DFT results

Formula, Space group, System, Functional, Result
D019 WIr3, P63/mmc, "zirconium substitutional on tungsten (Zr_W), 1 in 6", r2SCAN+rVV10, density of electronic states g(E) within roughly 0.4 eV on either side of the Fermi level 0.466 states/eV per atom
NiAs-type IrSn, -, "zirconium substitutional on tin (Zr_Sn), 12.5% Zr", HISS, density of electronic states g(E) within roughly 0.4 eV on either side of the Fermi level 0.330 states/eV per atom
Ti6PdSb, Pm-3, "magnesium substitutional on titanium (Mg_Ti), 16.7% Mg", hybrid DFT (HSE06), density of electronic states g(E) within roughly 0.4 eV on either side of the Fermi level 0.549 states/eV per atom
InN, I4/mmm, "neutral N vacancy, under -2.4% of biaxial strain in the (001) plane, 32-atom cell", DFT-PBEsol, density of electronic states g(E) within roughly 0.4 eV on either side of the Fermi level 0.133 states/eV per atom
TaSn2SSe5, P3m1, "neutral sulfur-on-selenium antisite defect (S_Se) (site 2 of 5), 36-atom cell", HISS, density of electronic states g(E) within roughly 0.4 eV on either side of the Fermi level 0.193 states/eV per atom
cubic BaNbO3, -, "titanium substitutional on niobium (Ti_Nb), 25% Ti", r2SCAN+SOC, density of electronic states g(E) within roughly 0.4 eV on either side of the Fermi level 0.260 states/eV per atom
Hf2ZrV2Se10, C2/m, -, MGGAC, density of electronic states g(E) within roughly 0.4 eV on either side of the Fermi level 0.354 states/eV per atom; DOS spin polarization near E_F 61.91 %; highest spin magnetic moment among all atomic sites 1.527 Bohr magnetons
CrRu, Pm-3m, -, DFT-PBEsol, density of electronic states g(E) within roughly 0.4 eV on either side of the Fermi level 1.446 states/eV per atom; DOS spin polarization near E_F 58.90 %; highest spin magnetic moment among all atomic sites 1.696 Bohr magnetons